1. a-InGaZnO4 model prepared by cooling at 3 K/ps, O atom (bonded to 3 In and 1 Ga; 3.29 Å from the defect) at an O vacancy (charge 0; the missing O was bonded to 1 In, 1 Ga and 1 Zn; nearest metals Zn at 1.5 Å, In at 1.6 Å, Ga at 2.6 Å, Ga at 3.3 Å and In at 3.7 Å): HSE06 on r2SCAN geometries (remark: such values missed their lab check; a learned potential made the glass) C_Q (e²qQ/h) of ¹⁷O 3.51 MHz
2. gaseous Rh(CH3C(O)O)F5: ωB97X-D3(BJ) dipole moment μ 7.93 D
3. clean Si(111)-2×2 with adatoms, band of the Si-H stretch of SiH bonded to three Si (one mode per cell) at the reacting site after the step AsH3(g) → AsH2* + H* (at an adatom and the nearest rest atom (bare Si and bare Si)), 1.5 nm² cell: PBEsol (remark: not checked against measurements; the product may have lower forms; rough, from few k-points) infrared intensity per cell, sum of the two in-plane polarizations 1.1 km/mol
4. amorphous gallium-zinc oxide (5:1 Ga:Zn), Ga atom (neighbours O at 1.88, 1.92, 1.93 and 1.98 Å; H at 1.66 Å; nearest metal Ga at 2.80 Å; 1.66 Å from the defect) at interstitial H (charge -1; as H on metal; nearest metals Ga at 1.7 Å, Ga at 1.9 Å, Ga at 2.7 Å, Ga at 3.3 Å and Ga at 3.4 Å): LAK ΔSCF on r2SCAN geometries (remark: not checked against measurements; a learned potential made the glass; usually not the lowest form at this charge; without the cell's charged background, about 0.2 eV higher per unit of positive charge) E_B(Ga 2p) − ⟨E_B(Ga 2p, defect-free film)⟩ -0.25 eV
5. amorphous Ga2O3, O atom (bonded to 3 Ga; 2.99 Å from the defect) at an O vacancy holding two H (charge 0; as two H on metals; the missing O was bonded to 3 Ga; nearest metals Ga at 1.8 Å, Ga at 1.9 Å, Ga at 2.0 Å, Ga at 2.8 Å and Ga at 3.2 Å): r2SCAN (remark: not checked against measurements; a learned potential made the glass; with the core hole its sign may differ) O 1s binding energy shift in the initial-state approximation, relative to the O mean in the pristine film -0.26 eV, initial-state chemical shift of the O 1s XPS binding energy from the same atom's defect-free value -0.03 eV
6. Σ5 (310)[001] STGB in fcc Cu, pulled along its normal at 0 K with the lateral lattice held, 40-site bicrystal 3.6 Å across at its narrowest with boundaries 12 Å apart, 450 eV cutoff, strain counted from the clean bicrystal's length: r2SCAN (remark: not fully relaxed) largest void radius at 24% strain (measured to the nearest nucleus) 3.0 Å, largest lateral slip between neighbouring atoms at 24% strain 2.2 Å
7. gaseous TiCl4(py)⁻, doublet, anion of: tetrachloro(pyridine)titanium: ωB97X-D3(BJ) highest chlorine atomic spin population (Hirshfeld) 0.03, Hirshfeld N_α − N_β on the pyridine ligand 0.02
8. zincite (ZnO), complex of a S-on-O substitution and a S-on-O substitution, charge +1, spin 1/2, about Cs symmetry, nucleus: Zn with 3 O at 1.93 to 1.94 Å and 1 S at 2.34 Å, 2.34 Å from the atom with the most spin, mean of 2 alike: r2SCAN on HSE06 geometries (remark: this charge is never the stable one) ⁶⁷Zn quadrupolar coupling constant C_Q 25.7 MHz, spin density integrated over the atom's Voronoi cell 0.036 electrons
9. RuSi [Pm-3m], Mn-on-Si substitution: r2SCAN QTAIM atomic charge q(Mn) 0.83 e, Mn magnetic moment 3.71 μ_B, relaxation volume 1.3 Å3, shortest manganese-ruthenium distance 2.58 Å, shortest manganese-silicon distance 2.88 Å
10. amorphous multicomponent oxide with In, Ga and Zn cations in a mole ratio of 3:1:1, Ga atom (bonded to 4 O; 3.69 Å from the defect) at an O vacancy (charge 0; the missing O was bonded to 3 In; nearest metals In at 1.7 Å, In at 1.9 Å, In at 2.0 Å, In at 3.6 Å and Zn at 3.7 Å): HSE06 on r2SCAN geometries (remark: such values missed their lab check; a learned potential made the glass; the sign means little, as η is near 1) ⁷¹Ga quadrupolar coupling constant C_Q 23.6 MHz
11. short-circuited VN(111)/ZrO2(001)/VN(111) capacitor with a polar Pca2_1 film and N-terminated electrodes, 8 cation planes thick, rock-salt VN strained to fit the film, abrupt single-domain model, polarization counted from cubic fluorite: HSE06 band edges on the r2SCAN+rVV10 line-up (remark: this method missed its lab check; the electrode is strained by up to 5.0%; an electrode reconstructed) hole Schottky barrier height with polarization pointing toward the interface 2.38 eV
12. 4H-SiC [P6_3mc], complex of a Cl-on-C substitution and a vanadium-on-Si substitution, 4H polytype, charge 0, spin 1, on the quasi-cubic site of C and the quasi-cubic site of Si, about Cs symmetry, nucleus: Cl with 2 Si at 2.23 to 2.24 Å and 1 V at 2.35 Å, part of the defect, 2.35 Å from the atom with the most spin: PBEsol on HSE06 geometries ³⁵Cl nuclear quadrupole coupling constant e²qQ/h 19.2 MHz, spin density integrated over the atom's Voronoi cell 0.050 electrons
13. amorphous multicomponent oxide with In, Ga and Zn cations in a mole ratio of 1:3:6, O atom (bonded to 2 In and 1 Zn at 1.95 to 2.13 Å), defect-free, quenched sample 7: r2SCAN with semicore states (remark: such values missed their lab check; a learned potential made the glass) C_Q (e²qQ/h) of ¹⁷O 2.50 MHz
14. vacant As site close to the coherent, pseudomorphic In0.5Ga0.5As/InP(001) interface, 3.7 Å into the In0.5Ga0.5As from interface 1, at a site bonded to 2 Ga + 2 In: HISS (remark: one site in one model; one charge is only metastable; the defect moves or rebonds away from this site; not converged with the cell's size; the same calculation in HSE06 missed its lab check) -1/-3 trap level above the In0.5Ga0.5As valence band edge 1.27 eV, -2/-3 trap level above the In0.5Ga0.5As valence band edge 1.10 eV
15. wurtzite AlN [P6_3mc], complex of a Be-on-Al substitution and a Ca-on-Al substitution, charge -1, spin 1/2, about C1 symmetry, nucleus: Ca with 5 N at 2.18 to 2.92 Å, part of the defect, 2.21 Å from the atom with the most spin: r2SCAN on HSE06 geometries (remark: the isotropic part lacks core polarization) a_iso for calcium-43 -20.8 MHz, anisotropic ⁴³Ca hyperfine constant b (A∥ = a + 2b) -7.77 MHz
16. reaction Si2H6* → SiH3SiH2* + H* on Si-terminated PtSi(011) (axes b < a < c) precovered with 3.8 CH2CHCH2 per nm², 1.58 nm² cell: rev-vdW-DF2 (remark: not checked against measurements) energy of reaction with all species adsorbed separately -0.57 eV
17. fluorinated (-111)-oriented surface of monoclinic-phase HfO2 with fluorine at 18.3 atoms per square nanometre, one impact of a neutral 50 eV Xe atom, incident along the normal, on a line that passes 1.14 Å from F 1.0 Å above the top and 1.30 Å from Hf 0.5 Å below the top, slab at 0 K, depths below the host's highest atom, negative above it: r2SCAN molecular dynamics (remark: one trajectory, not a mean) E_k(slab) after 412.5 fs 12.65 eV, E_k(slab) after 454.5 fs 12.22 eV
18. bare β-Si3N4(0001), F atom (bonded to C; one of 3 alike) of intact adsorbed CF4, coverage 0.67 per nm²: PBEsol ΔSCF on r2SCAN+rVV10 geometries (remark: not checked against measurements; the surface is metastable, as it has a lower form; at best metastable, as a reacted form is lower; less sure, as electrons probably drifted into a level that the hole pulls down) F 1s XPS chemical shift referenced to the F atom bonded to C in the free CF4 molecule 0.35 eV
19. boron in the core of the Σ = 19 (116)[1-10] symmetric tilt CSL boundary in bcc tungsten, interstitial, 1.62 solute atoms per nm²: PBEsol + Landauer transport (remark: the same calculation in r2SCAN missed its lab check on pure metals' clean boundaries; the functionals differ widely on the added resistance; may not be converged) change in specific resistance relative to the clean grain boundary -0.11 fΩ m², area-specific resistance 1.08 fΩ m², average electron reflection coefficient 50.8 %, area-normalized Landauer conductance 0.4722 ×10¹⁵ S/m²
20. gaseous PtH2, name: platinum dihydride: binary-encounter-Bethe (BEB) theory on G0W0 levels//ωB97X-D3(BJ) (remark: not checked against measurements) total electron ionization cross section at 70 eV 8.51 Å², total electron ionization cross section at 100 eV 8.20 Å², total electron ionization cross section at 200 eV 6.53 Å², total electron ionization cross section at 500 eV 3.87 Å², total electron ionization cross section at 1000 eV 2.35 Å²
21. InP [F-43m], substitutional Mn on the In site at the In core of the undissociated 60° dislocation, Burgers vector 1/2⟨110⟩, line along ⟨110⟩, glide plane (111), core structure: glide set, with a 5/7 ring and a single period, one defect per 16.7 Å of line: r2SCAN shortest interatomic distance to Mn at the core in charge state -1 2.48 Å, Löwdin charge on Mn at the dislocation core in charge state -1 1.10 e, Hirshfeld-projected atomic moment of manganese at the dislocation core for defect charge -1 4.47 μ_B, core-centre distance of the minimum-energy site, charge -1 3.8 Å, excess Voronoi volume of its most stable site in the clean dislocation core, for charge state -1 9.2 %
22. amorphous indium-zinc oxide (1:2 In:Zn), In atom (bonded to 6 O; 2.94 Å from the defect) at interstitial H (charge -1; as H on metal; nearest metals Zn at 1.6 Å, Zn at 1.8 Å, Zn at 2.5 Å, In at 2.9 Å and Zn at 3.3 Å): LAK on r2SCAN geometries (remark: such values missed their lab check, which had only other elements; a learned potential made the glass; usually not the lowest form at this charge) ¹¹⁵In quadrupolar coupling constant C_Q 224 MHz
23. Ta4N3 [I4/mmm], Sb migration by the interstitial mechanism, vacancy-ordered rock-salt structure: PBEsol on r2SCAN geometries (remark: not checked against measurements; a lower path may be missing) E_m in the (001) plane 4.36 eV, upper-bound activation energy for migration in three dimensions 5.18 eV, solution energy at the highest saddle point, relative to bulk Sb 12.11 eV
24. Mo2C [Pbcn], Na diffusion by exchange with a vacancy, on Mo's site, paired with a vacancy of Mo, axes a < c < b: RPBE on r2SCAN geometries (remark: not checked against measurements; activation energies built on it missed their lab check) diffusion barrier along [20-1] 3.41 eV, upper-bound activation energy for migration in three dimensions 3.41 eV, E_saddle,max (solute hops) − E_min (solute–vacancy pair) 3.27 eV
25. monoclinic (P21/c) HfO2 with Ba on 6.25% of the cation sites and Nb on 12.5% of the cation sites, stress-free, one quasi-random Hf26Nb4Ba2O64 cell: r2SCAN (remark: not checked against measurements) shortest pseudocubic lattice parameter 5.177 Å, second-longest pseudocubic lattice parameter 5.195 Å, longest cell edge in the pseudocubic setting 5.338 Å
26. amorphous multicomponent oxide with In, Ga and Zn cations in a mole ratio of 5:1:3, O atom (neighbours Ga at 1.81 Å (which has 4 O), In at 2.10 Å (5 O), In at 2.16 Å (6 O)), defect-free, quenched sample 5, 1 eV broadening, energy scale calibrated to ZnO's measured peak: r2SCAN with half a core hole (remark: not checked against measurements; a learned potential made the glass) O K-edge absorption intensity at the top of peak 1 of 3 (as a cross section) 0.90 Mb, O K-edge XANES peak height (absolute cross section, 2nd of 3 peaks) 0.97 Mb, σ_peak (O K-edge XAS, peak 3 of 3) 0.51 Mb
27. Mg-doped GaAlAs2 (P-4m2, 6.25% of Ga sites substituted, 6.8×10²⁰ cm⁻³), ordered alloy, periodic array of neutral dopants, at the undoped r2SCAN lattice, no spin-orbit coupling: r2SCAN (remark: not checked against measurements) free-hole-to-acceptor ratio p/N_A 1
28. the aqueous oxidation of the Si-Ge bond of SiH(GeH3)2-GeH3 (a cluster model of SiGe) by H2SO5, 3 further explicit waters, etchant at 1 mol/L, its parts already together, one-step oxidation: LC-ωPBE-D3(BJ)/SMD//B3LYP-D4 (remark: this method missed its lab check; the change with temperature is unreliable; ωB97M-V's barriers for Ge and SiGe are far above those from measured etch rates) log10 k (Eyring, per bond, k in s⁻¹, 80 °C, 1 M preassociated etchant) -12.2, log10 k (Eyring, per bond, k in s⁻¹, 130 °C, 1 M preassociated etchant) -10.3
29. gas-phase abstraction MoO2(acac)2 + CH3 → MoO2(CH3C(O)CHC(CH2)O)(acac) + CH4, acac: acetylacetonate: transition-state theory with Eckart tunneling on r2SCAN-D4//ωB97X-D3(BJ) (remark: not checked against measurements) common logarithm of the high-pressure limiting rate coefficient in cm³ molecule⁻¹ s⁻¹ at 100 °C -15.5, common logarithm of the high-pressure limiting rate coefficient in cm³ molecule⁻¹ s⁻¹ at 200 °C -15.1, common logarithm of the high-pressure limiting rate coefficient in cm³ molecule⁻¹ s⁻¹ at 300 °C -14.8, common logarithm of the high-pressure limiting rate coefficient in cm³ molecule⁻¹ s⁻¹ at 400 °C -14.6
30. amorphous multicomponent oxide with In, Ga and Zn cations in a mole ratio of 3:1:2, O atom (bonded to 2 In and 1 Zn; 2.62 Å from the defect) at an O vacancy (charge 0; the missing O was bonded to 2 In, 1 Ga and 1 Zn; nearest metals In at 1.7 Å, Ga at 1.8 Å, In at 2.7 Å, Zn at 2.7 Å and Ga at 3.6 Å): r2SCAN (remark: not checked against measurements; a learned potential made the glass; with the core hole its sign may differ) O 1s binding energy shift in the initial-state approximation, relative to the O mean in the pristine film -0.49 eV, initial-state chemical shift of the O 1s XPS binding energy from the same atom's defect-free value -0.07 eV
31. amorphous SiO2 between TiN(001) electrodes with 1.7 more O per nm², Si atom (bonded to 3 O at 1.61 to 1.71 Å and 1 Si at 2.46 Å; 1.5 Å from the defect's centre; 3.0 Å into the amorphous SiO2 from the electrode's outer plane) at an O vacancy (3.9 Å into the amorphous SiO2 from the electrode's outer plane) in a stack: r2SCAN ΔSCF (remark: atoms' shifts narrowly missed their lab check; one small model of the interface; the oxide's binding energies are probably too high) Si 2p core-electron binding energy (CEBE) from the Fermi level, with one-line calibration to experiment 102.51 eV
32. one additional F atom incorporated in an amorphous Ta36Si14N50 matrix, in one cell, at the highest saddle of the easiest endless path, with nearby atoms Si 2.05, Ta 2.23, Ta 2.23, N 2.27, Ta 2.57 Å away, without zero-point energy: RPBE on rescaled r2SCAN geometries (remark: not checked against measurements; a cell of the glass isn't fully settled; the settled glass's own saddles weren't calculated, which makes the barrier unsure; a most stable site has a host atom moved to another place, and a lower one may have been missed; for H in metallic glasses such barriers are mostly above the measured ones; a learned potential made the glass) activation energy for diffusion Q_d 2.36 eV